Compound; Case; Functional; Remark; Monolayer thickness (top atom of the uncoated surface to top atom of the molecules, excluding H) [Å]
bare Ga2O3(010) in its β phase; ordered monolayer of the alcohol C10H5F17O (R-OH → RO* + H*, R = 1H,1H,2H,2H-perfluorodecyl, H* on a surface anion), 1.46 molecules/nm², 1 per cell; rev-vdW-DF2; "this kind of calculation missed its lab check; includes a rearrangement of the surface"; 6.2
adsorbate-free Ni(111) surface; ordered monolayer of the carboxylic acid C3H6O2 (R-COOH → RCOO* + ½ H2, R = ethyl), 5.5 molecules/nm², 2 per cell; rev-vdW-DF2; this kind of calculation missed its lab check; 4.7
OH-terminated α-quartz SiO2(0001) with 9.7 geminal OH groups per nm²; ordered monolayer of the silanetriol C11H27NO3Si (O-H* + R-Si(OH)3 → O-Si(OH)2R* + H2O, R = 11-aminoundecyl), 4.87 molecules/nm², 1 per cell; rev-vdW-DF2; "this kind of calculation missed its lab check; the silanes aren't cross-linked; includes a rearrangement of the surface"; 14.7
adsorbate-free Ti(0001) surface; ordered monolayer of the carboxylic acid C7H6O2 (R-COOH → RCOO* + ½ H2, R = phenyl), 3.37 molecules/nm², 1 per cell; rev-vdW-DF2; "this kind of calculation missed its lab check; r2SCAN+rVV10's magnetism here may be an artefact; a carboxylate has bent over, and binds through its carbon too; without spin, though the layer may be magnetic"; 5.6
bare tetragonal SrTiO3(001), SrO-ended; ordered monolayer of the carboxylic acid C13H26O2 (R-COOH → RCOO* + H*, R = dodecyl, H* on a surface anion), 4.95 molecules/nm², 3 per cell; rev-vdW-DF2; "this kind of calculation missed its lab check; includes a rearrangement of the surface"; 15.8
bare TiO2(110) in the rutile structure; ordered monolayer of the thiol C11H24S (R-SH → RS* + H*, R = undecyl, H* on a surface anion), 3.49 molecules/nm², 2 per cell; rev-vdW-DF2; "this kind of calculation missed its lab check; sensitive to the slab's thickness; protons moved, so the layer isn't quite the equation's product"; 9.2
bare RuAl(110); ordered monolayer of the amine C18H39N (R-NH2 → RNH2*, R = octadecyl), 5.32 molecules per nm², 2 per cell; rev-vdW-DF2; "this kind of calculation missed its lab check; r2SCAN+rVV10's magnetism here may be an artefact"; 23.0
pristine m-HfO2(001); ordered monolayer of the phosphonic acid C11H23O3P (R-PO(OH)2 → RPO3H* + H*, R = undec-10-enyl, H* on a surface anion), 2.53 molecules/nm², 2 per cell; rev-vdW-DF2; "this kind of calculation missed its lab check; protons moved, so the layer isn't quite the equation's product; includes a rearrangement of the surface"; 8.4
clean AlN(10-10); ordered monolayer of the thiol C12H10S (R-SH → RS* + H*, R = biphenyl-4-yl, H* on a surface anion), 4.32 molecules/nm², 2 per cell; rev-vdW-DF2; this kind of calculation missed its lab check; 9.5
bare Al(111); ordered monolayer of the phosphonic acid C4H11O3P (R-PO(OH)2 → RPO3* + H2, R = butyl), 4.84 molecules per nm², 1 per cell; rev-vdW-DF2; "this kind of calculation missed its lab check; the molecules pull a cation off the surface, and may etch it"; 8.1
clean RuO2(110); ordered monolayer of the carboxylic acid C19H38O2 (R-COOH → RCOO* + H*, R = octadecyl, H* on a surface anion), 2.55 molecules/nm², 1 per cell; rev-vdW-DF2; "this kind of calculation missed its lab check; r2SCAN+rVV10's magnetism here may be an artefact; without spin, though the layer may be magnetic"; 12.5
adsorbate-free Rh(111) surface; ordered monolayer of the carboxylic acid C5H10O2 (R-COOH → RCOO* + ½ H2, R = butyl), 5.36 molecules/nm², 1 per cell; rev-vdW-DF2; this kind of calculation missed its lab check; 7.5
pristine (1-102) face of the α polymorph of Al2O3; ordered monolayer of the alcohol C10H5F17O (R-OH → RO* + H*, R = 1H,1H,2H,2H-perfluorodecyl, H* on a surface anion), 3.08 molecules/nm², 3 per cell; rev-vdW-DF2; this kind of calculation missed its lab check; 11.9
adsorbate-free Ag(111) surface; ordered monolayer of the phosphonic acid C11H25O4P (R-PO(OH)2 → RPO3H* + ½ H2, R = 11-hydroxyundecyl), 4.63 molecules/nm², 1 per cell; rev-vdW-DF2; this kind of calculation missed its lab check; 14.9
adsorbate-free Mo(110) surface; ordered monolayer of the thiol C7H8S (R-SH → RS* + ½ H2, R = benzyl), 4.77 molecules/nm², 2 per cell; rev-vdW-DF2; this kind of calculation missed its lab check; 6.9
clean θ-TaN(0001) slab terminated in Ta; ordered monolayer of the carboxylic acid C5H10O2 (R-COOH → RCOO* + ½ H2, R = butyl), 4.48 molecules/nm², 1 per cell; rev-vdW-DF2; "this kind of calculation missed its lab check; a carboxylate has bent over, and binds through its carbon too"; 5.9
adsorbate-free Ru(0001) surface; ordered monolayer of the amine C18H39N (R-NH2 → RNH2*, R = octadecyl), 5.29 molecules/nm², 1 per cell; rev-vdW-DF2; this kind of calculation missed its lab check; 25.1
bare GeO2(110) in the rutile structure; ordered monolayer of the phosphonic acid C12H27O3P (R-PO(OH)2 → RPO3H* + H*, R = dodecyl, H* on a surface anion), 3.74 molecules/nm², 2 per cell; rev-vdW-DF2; "this kind of calculation missed its lab check; sensitive to the slab's thickness"; 11.8
bare Au(111); ordered monolayer of the alcohol C18H38O (R-OH → RO* + ½ H2, R = octadecyl), 4.58 molecules per nm², 1 per cell; rev-vdW-DF2; "this kind of calculation missed its lab check; without the herringbone reconstruction"; 19.4
bare Cu(100); ordered monolayer of the carboxylic acid C12H22O2 (R-COOH → RCOO* + ½ H2, R = undec-10-enyl), 4.51 molecules per nm², 2 per cell; rev-vdW-DF2; this kind of calculation missed its lab check; 13.9
clean MgO(100); ordered monolayer of the alcohol C4H10O (R-OH → RO* + H*, R = butyl, H* on a surface anion), 3.25 molecules/nm², 2 per cell; rev-vdW-DF2; "this kind of calculation missed its lab check; protons moved, so the layer isn't quite the equation's product"; 4.3